Calculated properties

| compound | space group | case | method | remark | result |
|---|---|---|---|---|---|
| Ni2Ge | P63/mmc | - | optB86b-vdW | - | electronic density of states near the Fermi level (within about 0.4 eV) 0.566 states/eV per atom |
| SnGe<sub>4</sub>C | Cm, No. 8 | (010)-oriented surface, 3.8 Å film | DFT (r2SCAN) | - | E<sub>surf</sub> 0.67 J/m2 |
| Zr6Se3S | Amm2 | - | DFT (PBEsol) | - | average volume per atom 20.3 Å3/atom |
| In<sub>5</sub>Ga<sub>3</sub>P<sub>6</sub>Sb<sub>2</sub> | Fmm2, No. 42 | magnesium-on-indium substitution (Mg<sub>In</sub>) (next to 4 P), 1 in 10 | DFT (r2SCAN) | - | a-axis lattice constant 8.301 Å; unit cell dimension b 16.63 Å; c 11.84 Å; average distance from the dopant site to its 4 nearest neighbors 2.556 Å; volumetric strain based on volume per atom -0.104 % |
| NbRu3 | I4/mmm | Mn substituting for Ru (site 2 of 2), 1 in 24 | DFT (PBEsol) | - | substitutional energy 0.28 eV |
| FeCoNi | P4/mmm, No. 123 | - | DFT (PBEsol) | - | wavenumber of the lowest-lying optical phonon at the Brillouin zone centre (negative if imaginary) 109.8 cm⁻¹ |
| Rh3NiGa2 | P-3m1 | (11-20) surface, 4.2 Å film | DFT (PBEsol) | - | net magnetic moment μ 0.05 μB per atom |
| Ni<sub>2</sub>InGa<sub>2</sub> | P-3m1, No. 164 | - | r²SCAN+rVV10 | - | formation energy per atom -0.30 eV atom⁻¹ |
| Zr<sub>2</sub>N<sub>2</sub>O | I4/mmm, No. 139 | neutral nitrogen interstitial (N<sub>i</sub>), 25-atom cell | DFT (PBEsol) | - | total spin moment m<sub>s</sub> of the cell 1 μB; largest on-site spin moment 0.298 μB |
| AuBi | Fm-3m, No. 225 | (110)-oriented surface, 18.6 Å film | SevenNet-l3i5 (machine-learned potential) | - | E<sub>surf</sub> 0.53 J/m2 |
| ScPdNi<sub>2</sub> | P4/mmm, No. 123 | silver-on-palladium substitution (Ag<sub>Pd</sub>), 1 in 8 | EV93 | doubtful: the average over energy may be far from the value at the Fermi level itself, and can even change the other way | DOS spin polarization near E<sub>F</sub> -27.70 % |
| IrSnS4 | C2/m | sheet, 4 layers | r²SCAN+SOC | - | electronic density of states near the Fermi level (within about 0.2 eV) 0.640 states/eV per atom |